AgPbF6 (P-1) by r2SCAN+DMFT at 600 K, paramagnetic → largest instantaneous local magnetic moment along one axis from DMFT 0.95 Bohr magnetons, maximum persistent local moment μ_loc (one Cartesian component, paramagnetic DMFT) 0.89 Bohr magnetons, paramagnetic DFT+DMFT gap 3.4 eV
Ruddlesden-Popper Sr3Fe2O6 (I4/mmm) by PBEsol+DMFT at 600 K, paramagnetic → largest instantaneous local magnetic moment along one axis from DMFT 4.68 Bohr magnetons, maximum persistent local moment μ_loc (one Cartesian component, paramagnetic DMFT) 4.60 Bohr magnetons, paramagnetic DFT+DMFT gap 2.3 eV